Computed values

Task: estimate the CHGNet 0.3.0 (machine-learned potential) result for the Pu-Co compound Pu2Co (P-62m) (+1.2% equibiaxial strain in (0001)).
Answer: energy relative to the unstrained structure 1.355 meV atom⁻¹ and mean in-plane stress (negative in compression) 0.692 GPa

Q: What does rev-vdW-DF2 give for HfPt2S2Se4 (P3m1) (-2.4% biaxial strain in the (0001) plane)?
A: The energy relative to the unstrained structure is 12.47 meV atom⁻¹ and the mean in-plane stress (negative in compression) is -3.855 GPa.

Task: estimate the SevenNet-l3i5 (machine-learned potential) result for Ga2 Na2 Se1 Te3 (Fmm2) (+2.4% equibiaxial strain in (010)).
Answer: energy relative to the unstrained structure 4.882 meV atom⁻¹ and mean in-plane stress (negative in compression) 1.109 GPa

Task: estimate the PBEsol result for Zn2Si2PSb2As (C2) (+4.5% biaxial strain in the (001) plane).
Answer: energy relative to the unstrained structure 33.41 meV atom⁻¹ and mean in-plane stress (negative in compression) 4.809 GPa

Task: estimate the PET-OMat-S (machine-learned potential) result for bromellite (beryllia) (under uniaxial strain of -3.6% in the [1-100] direction).
Answer: energy relative to the unstrained structure 10.90 meV atom⁻¹ and uniaxial normal stress (compression negative) -14.23 GPa

Task: estimate the PET-OMAD-S (machine-learned potential) result for the Ti-Al-Cu compound TiAl3Cu12 (Fmm2) (under uniaxial strain of +0.5% in the [100] direction).
Answer: energy relative to the unstrained structure 0.182 meV atom⁻¹ and uniaxial normal stress (compression negative) 0.984 GPa

Task: estimate the MACE-MPA-0 (machine-learned potential) result for cobalt palladium nickel silicide (CoPd2NiSi4) (Pm) (-2% equibiaxial strain in (001)).
Answer: energy relative to the unstrained structure 10.13 meV atom⁻¹ and mean in-plane stress (negative in compression) -6.267 GPa

Q: What does LAK give for nickel platinum silicide (NiPt3Si8) (Pm-3m) (+2.4% equibiaxial strain in (110)) (remark: doubtful)?
A: The energy relative to the unstrained structure is 9.984 meV atom⁻¹.

Q: What does PET-OMat-S (machine-learned potential) give for Ga1 S2 Se4 Y3 (P1) (+3.6% equibiaxial strain in (001))?
A: The energy relative to the unstrained structure is 17.26 meV atom⁻¹ and the mean in-plane stress (negative in compression) is 2.897 GPa.

Task: estimate the r2SCAN result for manganese molybdenum nitride (Mn2MoN) (R3m) (+2% biaxial strain parallel to (11-20), zero out-of-plane strain) (remark: doubtful).
Answer: energy relative to the unstrained structure 10.18 meV atom⁻¹ and mean in-plane stress (negative in compression) 7.045 GPa

Task: estimate the PET-OMat-S (machine-learned potential) result for Hf4TiNbN6 (P3m1) (+3.6% shear strain between [0001] and [1-100]).
Answer: energy relative to the unstrained structure 8.067 meV atom⁻¹ and shear stress 6.452 GPa

Task: estimate the PET-OMat-S (machine-learned potential) result for the Mn-Cu-Co-Sn compound MnCuCo4Sn2 (P4/mmm) (-0.75% equibiaxial strain in (001)).
Answer: energy relative to the unstrained structure 0.230 meV atom⁻¹ and mean in-plane stress (negative in compression) -0.350 GPa

Q: What does MACE-MPA-0 (machine-learned potential) give for iridium gallium oxide (IrGa2O6) (Pnnm) (under uniaxial strain of +2% in the [100] direction)?
A: The energy relative to the unstrained structure is 0.534 meV atom⁻¹ and the uniaxial normal stress (compression negative) is 0.776 GPa.

Q: What does r²SCAN+rVV10 give for Hf4 S4 Se6 Sn1 (P3m1) (under uniaxial strain of +1% in the [1-100] direction)?
A: The energy relative to the unstrained structure is 0.902 meV atom⁻¹ and the uniaxial normal stress (compression negative) is 1.255 GPa.

Task: estimate the MACE-MPA-0 (machine-learned potential) result for Cu2 Hf2 In2 S1 Se5 (Pm) (under uniaxial strain of -1.5% in the [100] direction).
Answer: energy relative to the unstrained structure 0.371 meV atom⁻¹ and uniaxial normal stress (compression negative) -0.233 GPa

Task: estimate the PET-OMAD-S (machine-learned potential) result for Pd10CdGaAs2 (Pmmm) (+0.5% biaxial strain in the (100) plane).
Answer: energy relative to the unstrained structure 0.455 meV atom⁻¹ and mean in-plane stress (negative in compression) 0.915 GPa

Task: estimate the r2SCAN result for Cu4 S1 Te5 Zr2 (Cm) (+3% equibiaxial strain in (001)).
Answer: energy relative to the unstrained structure 12.27 meV atom⁻¹ and mean in-plane stress (negative in compression) 2.656 GPa

Q: What does GFN1-xTB (tight binding) give for Al1 As3 Ga4 P2 (Imm2) (+2.4% equibiaxial strain in (010))?
A: The energy relative to the unstrained structure is 9.986 meV atom⁻¹ and the mean in-plane stress (negative in compression) is 2.830 GPa.

Q: What does SevenNet-0 (machine-learned potential) give for potassium gadolinium telluride (KGdTe2) (R-3m) (under uniaxial strain of +1% in the [1-100] direction)?
A: The energy relative to the unstrained structure is 0.360 meV atom⁻¹ and the uniaxial normal stress (compression negative) is 0.319 GPa.

Task: estimate the GFN1-xTB (tight binding) result for tin germanide (Sn3Ge2) (Imm2) (uniaxial ε_[001] = -1.5%, ε⊥ = 0).
Answer: energy relative to the unstrained structure 1.554 meV atom⁻¹ and uniaxial normal stress (compression negative) -1.157 GPa

Q: What does PET-MAD-S 1.6 (machine-learned potential) give for the U-Co-Ga compound UCoGa5 (P4/mmm) (+1.5% biaxial strain parallel to (001), zero out-of-plane strain)?
A: The energy relative to the unstrained structure is 5.568 meV atom⁻¹ and the mean in-plane stress (negative in compression) is 3.432 GPa.

Task: estimate the MACE-MPA-0 (machine-learned potential) result for CoAuCuBi3 (P-3m1) (-2.4% biaxial strain in the (11-20) plane).
Answer: energy relative to the unstrained structure 8.252 meV atom⁻¹ and mean in-plane stress (negative in compression) -2.525 GPa

Task: estimate the PBEsol result for Nb2O5 (niobia) (C2/m) (applied [001]–[010] shear of +4.5%).
Answer: energy relative to the unstrained structure 2.063 meV atom⁻¹ and shear stress 0.838 GPa

Q: What does r2SCAN give for the Rh-Cu-Al compound RhCu2Al4 (Cmmm) (+2% biaxial strain parallel to (001), zero out-of-plane strain) (remark: doubtful)?
A: The energy relative to the unstrained structure is 11.58 meV atom⁻¹.